Computed values

Q: What does r²SCAN+rVV10 give for C12H12BiBr3N2 (P-1, triclinic)?
A: The compression modulus is 15 GPa.

Task: estimate the r²SCAN+U result for magnesium molybdenum oxide (Mg4Mo3O12) (Pnma, orthorhombic).
Answer: compression modulus 99 GPa

Task: estimate the r2SCAN result for strontium bismuth oxide (Sr2BiO4) (Pbam, orthorhombic).
Answer: compression modulus 100 GPa

Task: estimate the r²SCAN+rVV10 result for Ag3ZrS4 (P-43m).
Answer: compression modulus 27 GPa

Task: estimate the r2SCAN result for orthorhombic BaCu2S2.
Answer: compression modulus 73 GPa

Task: estimate the r2SCAN result for SrIrZn2Ga (P4/mmm).
Answer: compression modulus 84 GPa

Q: What does r²SCAN+rVV10 give for NbOI2Br (C2)?
A: The compression modulus is 17 GPa.

Q: What does r²SCAN+rVV10 give for F2H5InN2 (P2_1/c, monoclinic)?
A: The compression modulus is 44 GPa.

Q: What does r²SCAN+U give for magnesium iron tantalum oxide (Mg2FeTaO6) (R3, rhombohedral)?
A: The compression modulus is 179 GPa.

Measurements on ZnTe (zincblende, F-43m) find a bulk modulus of 51 GPa.
Task: estimate the r²SCAN+rVV10 result for zinc telluride (ZnTe) (P6_422, hexagonal).
Answer: compression modulus 57 GPa

Q: What does r2SCAN give for the Ru-Sn compound Ru5Sn7 (I4mm, tetragonal)?
A: The compression modulus is 143 GPa.

Task: estimate the r2SCAN result for KZn(HPO4)(H2PO4)·H2O (P-1, triclinic).
Answer: compression modulus 29 GPa

Task: estimate the r2SCAN result for the Rh-Pd-Pt-Sn compound RhPd2PtSn2 (Pmc2_1, orthorhombic).
Answer: compression modulus 161 GPa

Task: estimate the r²SCAN+rVV10 result for Ag4Ba4Si2Te9 (Pbam, orthorhombic).
Answer: compression modulus 39 GPa

Experimentally, Al2O5Si (Pnma) has a bulk modulus of 169 GPa (sillimanite).
Q: What does r2SCAN give for sillimanite (Al2O5Si)?
A: The compression modulus is 174 GPa.

Task: estimate the r²SCAN+U result for cobalt platinum oxide (CoPtO4) (Fdd2, orthorhombic).
Answer: compression modulus 199 GPa

Task: estimate the r2SCAN result for the Zr-Cu-Ag compound Zr4CuAg (P4/mmm, tetragonal).
Answer: compression modulus 110 GPa

Task: estimate the r2SCAN result for the Y-Fe-Bi compound Y5Fe2Bi (I4/mcm, tetragonal).
Answer: compression modulus 54 GPa

Q: What does r2SCAN give for potassium aluminum oxide (KAlO2) (Fd-3m, cubic)?
A: The compression modulus is 100 GPa.

Q: What does r2SCAN give for the Ni-Rh-Al compound NiRh3Al4 (P4/mmm, tetragonal)?
A: The compression modulus is 205 GPa.

Q: What does r2SCAN give for calcium manganese tantalum nitride (Ca3MnTa3N8) (R-3m, rhombohedral)?
A: The compression modulus is 185 GPa.

Task: estimate the r2SCAN result for Zr4Al2CN (P-3m1).
Answer: compression modulus 139 GPa

Q: What does r2SCAN give for magnesium titanium oxide (Mg3Ti2O7) (Cmc2_1, orthorhombic)?
A: The compression modulus is 170 GPa.

Task: estimate the r2SCAN result for Mg4Pt2GaSi (P-6m2).
Answer: compression modulus 103 GPa

Q: What does r2SCAN give for manganese zirconium titanium sulfide (MnZr2TiS6) (R3, rhombohedral)?
A: The compression modulus is 82 GPa.

Task: estimate the r2SCAN result for the Sr-Pt-Ga-Al compound SrPt2GaAl (I-4m2, tetragonal).
Answer: compression modulus 100 GPa

Q: What does r2SCAN give for barium gold gallium silicide (Ba2Au4Ga3Si) (P-4m2, tetragonal)?
A: The compression modulus is 69 GPa.

Task: estimate the r2SCAN result for Sc5Ir4Sn (P4/mmm).
Answer: compression modulus 132 GPa

Task: estimate the r2SCAN result for henmilite (B2Ca2CuH12O12).
Answer: compression modulus 43 GPa

Q: What does r2SCAN give for GeLaPPd2 (I4mm, tetragonal)?
A: The compression modulus is 122 GPa.

Task: estimate the r2SCAN result for the Pd-Pt-Ga compound Pd2PtGa (P4/mbm, tetragonal).
Answer: compression modulus 191 GPa

Task: estimate the r²SCAN+rVV10 result for AsAuTe4 (C2/m, monoclinic).
Answer: compression modulus 66 GPa